Simulation summary

When NF3 on 1 ML H-capped Si(111) (one H atop each top Si) (molecularly adsorbed at 0.87 per nm²) is calculated with r2SCAN+rVV10 (remark: at best metastable, as a reacted form is lower in r2SCAN+rVV10), the surface deformation energy is 0.01 eV, the E_def(adsorbate) is 0.00 eV, the adsorbate-surface interaction energy relative to the deformed fragments is -0.15 eV, the nonlocal dispersion component of E_ads is -0.12 eV, the zero-point vibrational energy difference upon adsorption is 0.01 eV and the highest harmonic wavenumber of the adsorbate is 1038 cm^-1.
We ran r2SCAN+rVV10 on Si2Cl6 on α-cristobalite SiO2(101) with 4.9 single silanols per nm² (molecularly adsorbed at 0.61 per nm²) and found that its surface deformation energy is 0.02 eV, its E_def(adsorbate) is 0.10 eV, its adsorbate-surface interaction energy relative to the deformed fragments is -0.72 eV and its nonlocal dispersion component of E_ads is -0.42 eV.
When SiCl4 on InP(100) (2×2) with P dimers each bearing a single H (molecularly adsorbed at 0.72 per nm²) is calculated with r2SCAN+rVV10 (remark: at best metastable, as a reacted form is lower in r2SCAN+rVV10), the surface deformation energy is 0.00 eV, the E_def(adsorbate) is 0.01 eV, the adsorbate-surface interaction energy relative to the deformed fragments is -0.49 eV, the nonlocal dispersion component of E_ads is -0.34 eV, the zero-point vibrational energy difference upon adsorption is 0.01 eV and the highest harmonic wavenumber of the adsorbate is 619 cm^-1.
We ran r2SCAN+rVV10 on Hf(OiPr)4 adsorbed on amorphous Al2O3 with 7.2 OH per nm² (molecularly adsorbed at 0.45 per nm²) (remark: one small patch, and a learned potential made the glass; the surface is metastable, as it has a lower form) and found that its surface deformation energy is 1.33 eV, its E_def(adsorbate) is 1.96 eV, its adsorbate-surface interaction energy relative to the deformed fragments is -6.01 eV and its nonlocal dispersion component of E_ads is -0.98 eV.
When RuCp2 adsorbed on bare β-Mo2N(001) (molecularly adsorbed at 0.69 per nm²) is calculated with r2SCAN+rVV10 (remark: partly dissociated, with a bond stretched by over 18%; the surface is metastable, as it has a lower form; a bond of the surface opens), the surface deformation energy is 1.90 eV, the E_def(adsorbate) is 7.58 eV, the adsorbate-surface interaction energy relative to the deformed fragments is -11.77 eV and the nonlocal dispersion component of E_ads is -1.17 eV.
We ran r2SCAN+rVV10 on atomic Cl adsorbed on chlorinated monoclinic HfO2(-111), with 2.3 terminal Cl and 6.9 bridging Cl per nm² (areal density of adsorbates: 0.76 nm⁻²) and found that its surface deformation energy is 0.08 eV, its adsorbate-surface interaction energy relative to the deformed fragments is -0.64 eV, its nonlocal dispersion component of E_ads is -0.13 eV, its zero-point vibrational energy difference upon adsorption is 0.02 eV and its highest harmonic wavenumber of the adsorbate is 147 cm^-1.
We ran r2SCAN+rVV10 on pyridine adsorbed on hydroxylated anatase TiO2(001), with 4.7 terminal OH per nm² (molecularly adsorbed at 0.78 per nm²) (remark: the real surface's reconstruction is left out) and found that its surface deformation energy is 0.53 eV, its E_def(adsorbate) is 0.02 eV, its adsorbate-surface interaction energy relative to the deformed fragments is -1.58 eV and its nonlocal dispersion component of E_ads is -0.34 eV.
We ran r2SCAN+rVV10 on As(NMe2)3 adsorbed on bare Cu(111) (molecularly adsorbed at 1.14 per nm²) and found that its surface deformation energy is 0.12 eV, its E_def(adsorbate) is 0.55 eV, its adsorbate-surface interaction energy relative to the deformed fragments is -2.25 eV and its nonlocal dispersion component of E_ads is -0.88 eV.
When RuCp2 adsorbed on bare amorphous InGaZnO4 (molecularly adsorbed at 0.86 per nm²) is calculated with r2SCAN+rVV10 (remark: one small patch, and a learned potential made the glass; a bond of the surface opens), the surface deformation energy is 0.83 eV, the E_def(adsorbate) is 0.36 eV, the adsorbate-surface interaction energy relative to the deformed fragments is -2.99 eV and the nonlocal dispersion component of E_ads is -0.62 eV.
When AlMe2(OiPr) adsorbed on Ir(111), with a quarter layer of O in fcc hollows (2×2) (molecularly adsorbed at 0.98 per nm²) is calculated with r2SCAN+rVV10 (remark: at best metastable, as a reacted form is lower in r2SCAN+rVV10), the surface deformation energy is 0.27 eV, the E_def(adsorbate) is 0.93 eV, the adsorbate-surface interaction energy relative to the deformed fragments is -3.61 eV and the nonlocal dispersion component of E_ads is -0.76 eV.
When H2 adsorbed on β-Si3N4(0001) with 6.0 NH2 and 6.0 NH per nm² (coverage 0.67 per nm², intact) is calculated with r2SCAN+rVV10, the surface deformation energy is 0.00 eV, the E_def(adsorbate) is 0.00 eV, the adsorbate-surface interaction energy relative to the deformed fragments is -0.06 eV, the nonlocal dispersion component of E_ads is -0.03 eV, the zero-point vibrational energy difference upon adsorption is 0.04 eV and the highest harmonic wavenumber of the adsorbate is 4377 cm^-1.
We ran r2SCAN+rVV10 on ZrCl4 adsorbed on W(110), with half a layer of O in threefold hollows (2×1) (coverage 0.88 per nm², intact) (remark: at best metastable, as a reacted form is lower in r2SCAN+rVV10) and found that its surface deformation energy is 0.55 eV, its E_def(adsorbate) is 2.36 eV, its adsorbate-surface interaction energy relative to the deformed fragments is -5.19 eV, its nonlocal dispersion component of E_ads is -0.77 eV, its zero-point vibrational energy difference upon adsorption is 0.03 eV and its highest harmonic wavenumber of the adsorbate is 390 cm^-1.
When HF adsorbed on fluorinated bixbyite In2O3(111), with 10.1 F per nm² (coverage 0.56 per nm², intact) is calculated with r2SCAN+rVV10 (remark: one of several forms of this termination), the surface deformation energy is 0.58 eV, the E_def(adsorbate) is 0.41 eV, the adsorbate-surface interaction energy relative to the deformed fragments is -2.18 eV, the nonlocal dispersion component of E_ads is -0.12 eV, the zero-point vibrational energy difference upon adsorption is 0.06 eV and the highest harmonic wavenumber of the adsorbate is 1836 cm^-1.
We ran r2SCAN+rVV10 on H2S adsorbed on GaN(0001), with three F for every four top Ga atoms (coverage 0.95 per nm², intact) (remark: the slab has an unscreened polarization field; a bond of the surface opens) and found that its surface deformation energy is 0.81 eV, its E_def(adsorbate) is 0.02 eV, its adsorbate-surface interaction energy relative to the deformed fragments is -2.42 eV, its nonlocal dispersion component of E_ads is -0.18 eV, its zero-point vibrational energy difference upon adsorption is 0.10 eV and its highest harmonic wavenumber of the adsorbate is 2591 cm^-1.
We ran r2SCAN+rVV10 on benzaldehyde adsorbed on Ru(0001), with a quarter layer of O in hcp hollows (2×2) (molecularly adsorbed at 0.99 per nm²) (remark: a bond of the surface opens) and found that its surface deformation energy is 1.79 eV, its E_def(adsorbate) is 3.89 eV, its adsorbate-surface interaction energy relative to the deformed fragments is -7.55 eV and its nonlocal dispersion component of E_ads is -0.96 eV.
When SiH2(NMe2)2 adsorbed on bare Ge(100), with buckled dimers (p(2×2)) (molecularly adsorbed at 0.78 per nm²) is calculated with r2SCAN+rVV10, the surface deformation energy is 0.50 eV, the E_def(adsorbate) is 0.72 eV, the adsorbate-surface interaction energy relative to the deformed fragments is -2.84 eV and the nonlocal dispersion component of E_ads is -0.63 eV.
We ran r2SCAN+rVV10 on CoCp2 adsorbed on bare C54-TiSi2(001) (molecularly adsorbed at 0.64 per nm²) (remark: partly dissociated, with a bond stretched by over 18%; the thin slab distorts; the surface is metastable, as it has a lower form) and found that its surface deformation energy is 1.26 eV, its E_def(adsorbate) is 4.00 eV, its adsorbate-surface interaction energy relative to the deformed fragments is -8.07 eV and its nonlocal dispersion component of E_ads is -0.72 eV.
We ran r2SCAN+rVV10 on C2H4 adsorbed on Si0.5Ge0.5(100)-(2×1), with one Cl on each dimer atom (coverage 0.82 per nm², intact) (remark: one random arrangement of the alloy; at best metastable, as a reacted form is lower in r2SCAN+rVV10) and found that its surface deformation energy is 0.00 eV, its E_def(adsorbate) is 0.00 eV, its adsorbate-surface interaction energy relative to the deformed fragments is -0.17 eV, its nonlocal dispersion component of E_ads is -0.11 eV, its zero-point vibrational energy difference upon adsorption is 0.02 eV and its highest harmonic wavenumber of the adsorbate is 3221 cm^-1.
We ran r2SCAN+rVV10 on MoF6(ads) on TiN(111) with oxygen termination (1 ML, next nitrogen sites) and an H:O ratio of 1:3 in the terminating layer, H being bound to O (molecularly adsorbed at 1.08 per nm²) (remark: an idealized termination; a bond of the surface opens) and found that its surface deformation energy is 4.00 eV, its E_def(adsorbate) is 2.42 eV, its adsorbate-surface interaction energy relative to the deformed fragments is -8.54 eV and its nonlocal dispersion component of E_ads is -0.19 eV.
We ran r2SCAN+rVV10 on AlMe3 adsorbed on bare Nb(110) (coverage 0.81 per nm², intact) (remark: at best metastable, as a reacted form is lower in r2SCAN+rVV10) and found that its surface deformation energy is 0.30 eV, its E_def(adsorbate) is 3.45 eV, its adsorbate-surface interaction energy relative to the deformed fragments is -6.18 eV and its nonlocal dispersion component of E_ads is -0.55 eV.
When SiMe3(OEt) adsorbed on hydroxylated monoclinic ZrO2(-111), with 4.5 bridging OH per nm² (molecularly adsorbed at 0.75 per nm²) is calculated with r2SCAN+rVV10 (remark: a bond of the surface opens), the surface deformation energy is 0.23 eV, the E_def(adsorbate) is 0.27 eV, the adsorbate-surface interaction energy relative to the deformed fragments is -1.57 eV and the nonlocal dispersion component of E_ads is -0.61 eV.
When Hf(NMe2)4 adsorbed on a free monolayer of MoS2 (coverage 0.72 per nm², intact) is calculated with r2SCAN+rVV10, the surface deformation energy is 0.00 eV, the E_def(adsorbate) is 0.43 eV, the adsorbate-surface interaction energy relative to the deformed fragments is -1.16 eV and the nonlocal dispersion component of E_ads is -0.80 eV.
When InMe3 adsorbed on fluorinated bixbyite Y2O3(111), with 3.1 bridging F per nm² (molecularly adsorbed at 0.52 per nm²) is calculated with r2SCAN+rVV10, the surface deformation energy is 0.19 eV, the E_def(adsorbate) is 0.25 eV, the adsorbate-surface interaction energy relative to the deformed fragments is -2.22 eV and the nonlocal dispersion component of E_ads is -0.44 eV.
We ran r2SCAN+rVV10 on HF adsorbed at the bare (001) face of monoclinic WO3 (molecularly adsorbed at 0.92 per nm²) and found that its surface deformation energy is 0.28 eV, its E_def(adsorbate) is 0.10 eV, its adsorbate-surface interaction energy relative to the deformed fragments is -1.23 eV, its nonlocal dispersion component of E_ads is -0.15 eV, its zero-point vibrational energy difference upon adsorption is 0.07 eV and its highest harmonic wavenumber of the adsorbate is 2779 cm^-1.